First-principles data

1. BaCdO2 (P4/mmm), (112) surface: r2SCAN meta-GGA surface energy per unit area 0.55 J m-2